| Formula | Symmetry | Case | Method | Remark | Result |
|---|---|---|---|---|---|
| HfSiO4 | I41/amd | Al on Si's site next to interstitial H, charge -1, spin 1/2, about C1 symmetry | r2SCAN on HSE06 geometries | this charge is never the stable one | summed spin population Σρ(Al) 0.00 electrons; summed spin population Σρ(H) 0.59 electrons; summed spin population Σρ(Hf) 0.02 electrons; summed spin population Σρ(O) 0.39 electrons; summed spin population Σρ(Si) 0.00 electrons |
| non-crystalline Ga-Zn oxide of metal composition Ga:Zn = 5:1 | - | Ga atom (bonded to 4 O; 2.14 Å from the defect) at an O vacancy with one H 2.1 Å away (charge -1; as H on metal; the missing O was bonded to 3 Ga; the metals nearest to the vacant site are Ga at 1.5 Å, Ga at 1.6 Å, Ga at 2.1 Å, Ga at 3.2 Å and Zn at 3.3 Å) | DFT-r2SCAN | such values missed their lab check; a learned potential made the glass; metals trap two of the electrons | quadrupole interaction constant C_Q of the ⁷¹Ga nucleus 27.6 MHz; quadrupolar asymmetry 0.72 |
| TiO2 | P42/mnm | cleavage on the (101) plane, rutile-type structure, cut between atomic planes 0.97 Å apart, with O outermost on both sides | PBEsol on rescaled r2SCAN geometries | not checked against measurements; may depend on the slab's thickness | Griffith work of fracture after relaxation in a 1×1 in-plane cell (both fracture surfaces together) 2.31 J m⁻² |
| (111) surface of aluminum, initially bare, with 1.2 oxygen atoms added per square nanometer | - | recoil ejection of AlO from the surface, 11.1 eV outward recoil normal to the surface applied to all of AlO including shared ligands, one trajectory, 9 Al-Al and 2 O-Al bonds to the surface, Al 0.76 Å below the highest atom, A = 0.83 nm², T = 0 K | r2SCAN molecular dynamics | - | maximum atomic displacement in the slab as the AlO clears the surface 1.02 Å |
| α-cristobalite SiO2(101) with 4.9 single silanols per nm² | - | reaction O-H* + SiMe(OMe)3 + H2O → O-SiMe(OMe)2* + MeOH + H2O (first ligand exchange), 1.63 nm² cell | rev-vdW-DF2//r2SCAN+rVV10 | not checked against measurements | E_ads of both molecules co-adsorbed before reaction, negative when bound -1.72 eV; energy of the separated products relative to the separated reactants -0.49 eV; final-state energy with the by-product desorbed, referenced to the isolated reactants (best site found) -0.78 eV; reaction energy from isolated reactants to adsorbed products (before desorption) -1.65 eV; joint desorption energy of the two gaseous products 1.16 eV |
| rutile tin dioxide | No. 136 | oxygen vacancy, total spin moment of 1 μB in the +1 charge state and 0 μB in the 0 charge state | DFT-HSE06 | - | (+/0) defect level above the top of the valence band 2.48 eV; (+/0) defect level below the bottom of the conduction band 0.38 eV |
| MgAl2O4 spinel | Fd-3m | Ni on Al's site | DFT-HSE06 | - | nearest-neighbor Ni-O distance (charge state +1) 1.87 Å; displacement of Ni from the lattice site in charge state +1 0.00 Å; nearest-neighbor Ni-O distance (charge state 0) 1.89 Å; displacement of Ni from the lattice site in charge state 0 0.00 Å; nearest-neighbor Ni-O distance (charge state -1) 2.05 Å; displacement of Ni from the lattice site in charge state -1 0.00 Å |
| NO adsorbed on hydroxylated monoclinic HfO2(-111), with 2.3 terminal OH, 2.3 bridging OH and 2.3 H2O per nm² | - | coverage 0.76 per nm², intact | HSE06-D3//r2SCAN+rVV10 | not checked against measurements | energy of adsorption, negative when adsorption is favorable -0.39 eV |
| Fe_4/NH-TiN(111) (full NH layer on the next N sites) | - | - | r2SCAN+rVV10 | an idealized termination; this method missed its lab check; reactions weren't searched for, so a lower one may exist | ΔE (surface-bond-breaking vs lowest-energy intact configuration) -1.26 eV |
| hexagonal La2O3 | P-3m1 | Ni on La's site, net spin 1 μB at charge -2 and 0 μB at charge -3 | HISS | it has rearranged away from the named sites; a lower electronic state was found; the host also self-traps holes; such values missed their lab check | photon energy of vertical emission on hole capture at charge -3, if radiative 4.03 eV |
| zirconium nitride | No. 225 | randomly distributed Ru_Zr substitutional defects, concentration 6% on the zirconium sublattice, 2.9 per 100 sites overall, frozen ions, orientationally averaged | LDA + Kubo-Greenwood on PBEsol geometries | - | ρ_0 35.6 μΩ-cm; residual electrical resistivity normalized by defect concentration 12 μΩ cm per % of sites |
| a-InGaZnO (In:Ga:Zn = 3:1:1) | - | Ga atom (bonded to 4 O; 3.98 Å from the defect) at an O vacancy (charge +2; the missing O was bonded to 4 In; nearest metals In at 2.2 Å, In at 2.6 Å, In at 2.7 Å, In at 3.1 Å and In at 3.6 Å) | DFT-r2SCAN | not checked against measurements; a learned potential made the glass; without the cell's charged background, about 0.2 eV higher per unit of positive charge; with the core hole its sign may differ | initial-state Ga 1s core-level binding energy shift relative to the Ga average in the defect-free film 0.41 eV; initial-state ΔBE(Ga 1s) vs. the same atom without the defect 0.05 eV |
| alpha-alumina | No. 167 | carbon dopant on an aluminum site, charge state -1 | HSE06 (partly with r2SCAN force constants) + T-matrix | not checked against measurements; the defect's scattering is probably a little low; a charged defect's resonance can depend on the cell's size | first (lowest) phonon-scattering resonance frequency, from phase shifts, whether sharp or broad 6.2 THz |
| cubic BN (F-43m) with C on 3.12% of the B sites (2.7×10²¹ cm⁻³) | - | periodic array of neutral dopants, at the undoped r2SCAN lattice, site symmetry 3m, no spin-orbit coupling | DFT-r2SCAN | not checked against measurements | total magnetic moment per dopant 1 μB; local magnetic moment of C 0.45 μB; local magnetic moment on the neighbors of C 0.12 μB |
| 4H-SiC | P63mc | C on Si's site next to vanadium (V, which isn't a vacancy) on Si's site, 4H polytype, charge -1, C1 symmetry | PBEsol at r2SCAN's lattice | the defect has a further local mode, which wasn't calculated | ⟨d(C–C)⟩ over 2 C neighbors of the defect C (96-site cell, single k-point) 1.625 Å |
| a free-standing (001) film of 6 cation layers cut from monoclinic (P21/c) HfO2 | - | 2×1 cell, bare, doped with 1 Ba for Hf and 1 O vacancy per 53 Å² cell, dopants in the middle layers | one-shot HSE06 on r2SCAN+rVV10 orbitals and geometries | not checked against measurements; the k-mesh can miss a band edge | surface ionization potential on the side where the vacuum level lies higher 8.16 eV; depth of the valence band maximum below the lower of the two surface vacuum levels 8.05 eV; electron affinity referenced to the higher of the slab's two vacuum levels 2.87 eV; electron affinity E_ea of the termination with the lower vacuum energy 2.76 eV; theoretical band-gap energy (counting any surface states) 5.3 eV |